{"formula": "reconstructed variant of F-bearing amorphous Al₂O₃", "case": "one impact of a neutral 15 eV Ar atom, normal incidence (polar angle 0°), impact parameter 0.1 Å to the highest atom (F), 0.07 Å to F 1.3 Å above the top and 0.98 Å to Al at the top, slab temperature 0 K, depths below the host's topmost atom, negative above", "xc": "r2SCAN molecular dynamics", "remark": "one trajectory, not a mean; a learned potential made the glass", "depth of the projectile (at 105.2 fs) [Å]": -1.34, "depth of the projectile (at 147.1 fs) [Å]": -0.90, "depth of the projectile (at 188.8 fs) [Å]": -0.76, "depth of the projectile (at 229.9 fs) [Å]": -0.95, "depth of the projectile (at 313.9 fs) [Å]": -1.66, "depth of the projectile (at 355.9 fs) [Å]": -2.04}